Computed values

1. amorphous InGaZnO4 cooled from the melt at 3 K/ps, Ga atom (bonded to 5 O and 1 H; to 5 O without the defect; 2.03 Å from the defect) at interstitial H (charge -1; as H on metal; nearest metals Zn at 1.8 Å, Zn at 2.0 Å, Ga at 2.0 Å, Ga at 2.8 Å and Zn at 3.1 Å): r²SCAN (remark: not checked against measurements; a learned potential made the glass; usually not the lowest form at this charge; without the cell's charged background, about 0.2 eV higher per unit of positive charge; with the core hole its sign may differ) Ga 1s BE shift (initial state only) vs. mean Ga BE of the defect-free film -0.44 eV, Ga 1s binding energy shift in the initial-state approximation, relative to the same atom without the defect -0.19 eV